L12 LaPb₃ (space group #221) by PBE+D3 (remark: doubtful) -> mean Fermi velocity ⟨vF⟩ 5.627 10⁵ m/s